DFT results

CdPb3TeSe3 in Cm, #8 / PBE / formation energy: -0.47 eV atom⁻¹
ordered GeS0.4Se0.6 in R-3m, #166 / PBEsol / formation energy: -0.31 eV atom⁻¹
AuAg2In3 in Amm2, #38 / PBE (remark: doubtful: it includes the strain energy of another functional's geometry) / formation energy: 0.02 eV atom⁻¹
ordered InP0.5Sb0.5 in R-3m, #166 / rev-vdW-DF2 (remark: doubtful: it includes the strain energy of another functional's geometry) / formation energy: 0.00 eV atom⁻¹
PtNiGeSi in Pm, #6 / PET-OMat-S (machine-learned potential) / formation energy: -0.37 eV atom⁻¹
ordered GeS0.75Te0.25 in R-3m, #166 / PBEsol / formation energy: -0.21 eV atom⁻¹
Ni2Co5Pt3 in P3m1, #156 / PBEsol / formation energy: 0.07 eV atom⁻¹
CGeSi4 in P3m1, #156 / PBE / formation energy: 0.35 eV atom⁻¹
Pr3FeGeSi in Pnma, #62 / PBE / formation energy: -0.51 eV atom⁻¹
WReS2Se2 in R3m, #160 / MACE-MPA-0 (machine-learned potential) (remark: doubtful: it includes the strain energy of another functional's geometry) / formation energy: -0.42 eV atom⁻¹
CdPbO2 in P4mm / r2SCAN+rVV10 (remark: doubtful: it includes the strain energy of another functional's geometry) / formation energy: -1.12 eV atom⁻¹
Fe2In in Cmmm / PBEsol (remark: not the ground state) / formation energy: 0.26 eV atom⁻¹